Computed values

MoSe2 (P21/m, monoclinic), (001) biaxial strain, ε = -1.2% by HSE06+D3(BJ) → calculated band gap 0.00 eV [experimental value: MoSe2 (P63/mmc): band gap 1.1 eV (n-type)]
Heusler InCo2Fe (Fm-3m, cubic) by HSE06 → calculated band gap 0.00 eV
VMgN2 (P63/mmc, hexagonal), at the lattice parameters of MgMoN2 by LDA → calculated band gap 0.00 eV
HgCdS2 (Pna21, orthorhombic), (001) biaxial strain, ε = -0.75% by mTASK → calculated band gap 1.63 eV
C13H6Cl2N3O2 (P21/c), -4.5% biaxial strain in the (001) plane, other dimensions held by N12-SX → calculated band gap 1.24 eV
BAl4As4Sb (I-4m2, tetragonal) by HSE06 → calculated band gap 0.96 eV
SeO2 (P42/mbc) by rSCAN → calculated band gap 4.06 eV
CuSr (R-3m, rhombohedral) by SCAN+rVV10 → calculated band gap 0.00 eV
Na2TiN2 (P-3m1) by HISS → calculated band gap 0.00 eV
BaGe2 (I4/mmm, tetragonal) by r2SCAN → calculated band gap 0.00 eV [experimental value: BaGe2 (orthorhombic, Pnma): band gap 1.0 eV]
Mg2Ge5ZnO8 (P4mm), at 1.5 GPa by HSE06 → calculated band gap 1.34 eV
AuHf5 (C2/m, monoclinic), at the lattice parameters of Nb5Au by r2SCAN → calculated band gap 0.00 eV
RuFe2Al3 (P4/mmm) by MVS → calculated band gap 0.00 eV
CdHgSSe (Ima2), +2% biaxial strain in the (001) plane by B3LYP → calculated band gap 1.06 eV
GaIn3TeSe2S (P1, triclinic) by rev-vdW-DF2 → calculated band gap 0.28 eV
InCdAgSe3 (Cm, monoclinic), ordered Cm structure with 57% unlike-atom pairs by r2SCAN (remark: doubtful: the gap is so narrow that the bands may be crossed or inverted) → calculated band gap 0.12 eV